Computed values

We ran r2SCAN+D4 on AuAlSeTe (I2₁2₁2₁) (remark: doubtful: it includes the strain energy of another functional's geometry) and found that its E_f is -0.42 eV per atom.
When WCo₂B₄ (Immm) is calculated with HSE06, the E_f is -0.19 eV per atom.
When BeCd₃Se₂Te₂ (Pmm2) is calculated with PET-OMat-S+D3(BJ) (machine-learned potential), the E_f is -0.41 eV per atom.
When InGa₄As₂N₂Sb (Cm) is calculated with PBEsol, the E_f is -0.12 eV per atom.
We ran HSE06 on ScPtGa (P6₃/mmc) and found that its E_f is -1.22 eV per atom.
We ran WC on Na₂AuCoO₄ (Cm) (remark: doubtful: it includes the strain energy of another functional's geometry) and found that its E_f is -1.01 eV per atom.
We ran PBEsol on Be₂Cd₂STe₃ (P4̄m2) and found that its E_f is -0.37 eV per atom.
We ran HSE06 on CsAuS (Cmcm) and found that its E_f is -0.85 eV per atom.
We ran LDA on MgHg2Zn2Se5 (Imm2) and found that its E_f is -0.57 eV per atom.
When LaAlB₂O₆ (R3̄) is calculated with r2SCAN, the E_f is -3.15 eV per atom.
When Ti₄CuZn (P4/mmm) is calculated with OFR2, the E_f is -0.15 eV per atom.
We ran optB86b-vdW on In₂AlP₂Sb (Cm) (remark: doubtful: it includes the strain energy of another functional's geometry) and found that its E_f is -0.23 eV per atom.
When TiPdCu (I4mm) is calculated with LDA (remark: doubtful: it includes the strain energy of another functional's geometry), the E_f is -0.45 eV per atom.
We ran PET-OMat-S (machine-learned potential) on VZn₃ (P6₃/mmc) and found that its E_f is 0.02 eV per atom.
We ran r2SCAN on V₂CrFe (Fm3̄m) and found that its E_f is -0.02 eV per atom.
We ran HSE06 on Zr₄CdSiC₂ (P6̄m2) (remark: doubtful: it includes the strain energy of another functional's geometry) and found that its E_f is -0.77 eV per atom.
We ran r2SCAN+SOC on Ca₈N₂Bi₂TeSe (Amm2) (remark: doubtful: it includes the strain energy of another functional's geometry) and found that its E_f is -1.40 eV per atom.
When Mo₂PtNi (I4/mmm) is calculated with PET-OMat-S (machine-learned potential), the E_f is -0.15 eV per atom.
When CdHg₂ZnTe₄ (Amm2) is calculated with PBEsol, the E_f is -0.25 eV per atom.
We ran rVV10 on Sr₂Zn₃NiSi₄N₂ (C222) (remark: doubtful: it includes the strain energy of another functional's geometry) and found that its E_f is -0.47 eV per atom.
When In₆AlSb₇ (I4̄m2) is calculated with SOGGA11 (remark: doubtful: it includes the strain energy of another functional's geometry), the E_f is 0.02 eV per atom.
We ran LDA on VIr2Ga (Fm-3m) and found that its E_f is -0.29 eV per atom.
When SnPbSeTe (Pmn2₁) is calculated with r2SCAN+rVV10, the E_f is -0.44 eV per atom.
When NbW2 (C2/m) is calculated with RPA@r2SCAN, the E_f is -0.05 eV per atom.
We ran PBEsol on half-Heusler LiAlSn and found that its E_f is -0.20 eV per atom.
When Sc₂TiC₂ (C2/c) is calculated with optB88-vdW (remark: doubtful: it includes the strain energy of another functional's geometry), the E_f is -0.73 eV per atom.
When Li3CuCl4 (R3m) is calculated with HSE06, the E_f is -1.64 eV per atom.
When Ru₅Ni (P6̄m2) is calculated with PET-OMat-S (machine-learned potential), the E_f is 0.05 eV per atom.
When Cu2HgSnSeSTe2 (P1) is calculated with PBEsol, the E_f is -0.20 eV per atom.
When V2S3Se (Pm) is calculated with rVV10, the E_f is -0.91 eV per atom.
When GaAl₃AsBi₃ (P3m1) is calculated with r2SCAN, the E_f is -0.06 eV per atom.
We ran HSE06 on Ta₂AuGa (Cmm2) (remark: doubtful: it includes the strain energy of another functional's geometry) and found that its E_f is -0.14 eV per atom.